Simulation summary

Crystal & Space group & Method & Remark & Total magnetic moment per atom [Bohr magnetons per atom] \\
\hline
Mn2CoHF5 & P2/m, #10 & r2SCAN+U & the magnetic order is undecided & 0.78 \\
AlSbOF6 & C2/m, #12 & r²SCAN & - & 0.00 \\
CuAgGeTe3 & Cc, #9 & r2SCAN+rVV10 & - & 0.00 \\
Ag3Pt & R-3m, #166 & r2SCAN+rVV10 & - & 0.00 \\
Cd3Na2RbAs3 & P63/mcm, #193 & r²SCAN & - & 0.00 \\
MoHgLiF6 & P-31c, #163 & r2SCAN+U & - & 0.00 \\
IrOsLaSi2 & P4/nmm, #129 & r²SCAN & - & 0.00 \\
Mo2Ti3As4 & C2/m, #12 & r²SCAN & - & 0.00 \\
Ni2MnVSb2 & P21/m, #11 & r2SCAN+rVV10 & the magnetic order is undecided & 0.00 \\
Pd2YGe & Pnma, #62 & GGA-PBE & - & 0.00 \\
Au2La & P6/mmm, #191 & r²SCAN & - & 0.00 \\
AgTl2I3 & R-3, #148 & HSEsol & - & 0.00 \\
Al4ZnCo2 & I4/mmm, #139 & r²SCAN & - & 0.00 \\
NiTi3S6 & P-31c & r²SCAN & - & 0.03 \\
InTeF7 & P1, #1 & r2SCAN+rVV10 & - & 0.00 \\
CoMgY2 & Pmn21, #31 & GGA-PBE & - & 0.00 \\
TaOs2B & Cmcm & r²SCAN & - & 0.00 \\
AlGaPd & F-43m, #216 & r²SCAN & - & 0.00 \\
α-zinc phosphate & C2/c, #15 & r²SCAN & - & 0.00 \\
TaZrC2 & R-3m, #166 & r²SCAN & - & 0.00 \\
Sn2La4BrCl3 & P-3m1, #164 & r2SCAN+rVV10 & - & 0.00 \\
CsBiCl6 & C2/c & GGA-PBE & - & 0.00 \\
MnRbCl4 & R-3, #148 & r2SCAN+U+rVV10 & - & 0.67 \\
MnB2O4 & I-42d, #122 & r2SCAN+U & - & 0.00 \\
ZnIr4CaB4 & F222, #22 & r²SCAN & - & 0.00 \\
TiNS4 & P-1, #2 & r2SCAN+rVV10 & - & 0.00 \\
Mn3AgRbSe4 & Cmm2, #35 & r2SCAN+rVV10 & - & 0.00 \\
scandium monogermanide (ScGe) & Pnma, #62 & GGA-PBE & - & 0.00 \\
perovskite scandium chromite & - & r2SCAN+rVV10 & - & 0.00 \\
W4TaSiB2 & I4/mcm, #140 & GGA-PBE & - & 0.00 \\
MgBaSi2O6 & P4/mmm, #123 & r2SCAN+U & - & 0.00 \\
KNb3O8 & Pm-3m & r²SCAN & - & 0.00 \\